Task: estimate the MS0 result for the (100) surface of PdRb2P2 (space group Cmcm) (d_slab = 13.0 Å).
Answer: ionization potential (IP) 2.1 eV

Q: What does rev-vdW-DF2 give for the (010) surface of Al5As2Sb3 (space group Cm) (d_slab = 4.2 Å)?
A: The ionization potential (IP) is 5.5 eV.

Task: estimate the r²SCAN+rVV10 result for the (110) surface of YBaNO (space group Pca2_1) (d_slab = 10.9 Å).
Answer: ionization potential (IP) 2.1 eV

Q: What does EV93 give for a two-dimensional crystal of IrSF (space group P3m1) (4L) (remark: doubtful: the smearing may have much effect on the result)?
A: The ionization potential (IP) is 3.4 eV.